Simulation summary

melt-quenched amorphous InGaZnO4 (quench rate 3 K/ps), Ga atom (neighbours O at 1.79, 1.84, 1.89 and 1.95 Å; H at 2.09 Å; nearest metal Ga at 2.90 Å; 2.09 Å from the defect) at interstitial H (charge 0; as H on metal; nearest metals Zn at 1.8 Å, Ga at 2.1 Å, Ga at 2.4 Å, Ga at 2.6 Å and Ga at 3.3 Å); DFT (r2SCAN) (remark: a learned potential made the glass; the structure isn't a minimum in HSE06; this method's Ga and In couplings were 30 to 70% too small in two measured radicals; the isotropic part lacks core polarization; this form is never the stable one in HSE06); isotropic ⁶⁹Ga hyperfine coupling: -102 MHz; principal ⁶⁹Ga hyperfine value (smallest in size): -97.0 MHz; principal ⁶⁹Ga hyperfine value (middle in size): -104 MHz; principal ⁶⁹Ga hyperfine value (largest in size): -105 MHz
a-GaZnO (Ga:Zn = 5:1), Ga atom (neighbours O at 1.84, 1.86, 1.87 and 1.95 Å; nearest metal Ga at 2.96 Å; 3.73 Å from the defect) at an O vacancy (charge +1; the missing O was bonded to 3 Ga; nearest metals Ga at 1.7 Å, Ga at 1.8 Å, Ga at 2.3 Å, Ga at 3.4 Å and Ga at 3.4 Å); LAK on r2SCAN geometries (remark: not checked against measurements; a learned potential made the glass; the isotropic part lacks core polarization; this form is never the stable one in HSE06); isotropic ⁶⁹Ga hyperfine coupling: 37.9 MHz; principal ⁶⁹Ga hyperfine value (smallest in size): 35.4 MHz; principal ⁶⁹Ga hyperfine value (middle in size): 35.9 MHz; principal ⁶⁹Ga hyperfine value (largest in size): 42.3 MHz
amorphous Ga2O3, Ga atom (neighbours O at 1.81, 1.83, 1.84 and 2.02 Å; nearest metal Ga at 2.88 Å; 4.67 Å from the defect) at an O vacancy holding one H (charge 0; as H on metal; the missing O was bonded to 3 Ga; nearest metals Ga at 1.8 Å, Ga at 2.0 Å, Ga at 2.6 Å, Ga at 2.7 Å and Ga at 3.0 Å); LAK on r2SCAN geometries (remark: not checked against measurements; a learned potential made the glass; it may ionize in a larger cell; the isotropic part lacks core polarization; this form is never the stable one in HSE06); isotropic ⁶⁹Ga hyperfine coupling: 165 MHz; principal ⁶⁹Ga hyperfine value (smallest in size): 157 MHz; principal ⁶⁹Ga hyperfine value (middle in size): 158 MHz; principal ⁶⁹Ga hyperfine value (largest in size): 180 MHz
amorphous In-Ga-Zn-O (In:Ga:Zn = 1:3:2), Ga atom (neighbours O at 1.87, 1.88 and 1.89 Å; nearest metal Zn at 2.69 Å; 1.77 Å from the defect) with the most spin in its sphere at an O vacancy (charge +1; the missing O was bonded to 2 Ga and 2 Zn; nearest metals Zn at 1.4 Å, Ga at 1.8 Å, Zn at 2.3 Å, Ga at 2.3 Å and Ga at 3.4 Å); DFT (r2SCAN) (remark: not checked against measurements; a learned potential made the glass; this method's Ga and In couplings were 30 to 70% too small in two measured radicals; the isotropic part lacks core polarization; this form is never the stable one in HSE06); isotropic ⁶⁹Ga hyperfine coupling: 2249 MHz; principal ⁶⁹Ga hyperfine value (smallest in size): 2177 MHz; principal ⁶⁹Ga hyperfine value (middle in size): 2182 MHz; principal ⁶⁹Ga hyperfine value (largest in size): 2389 MHz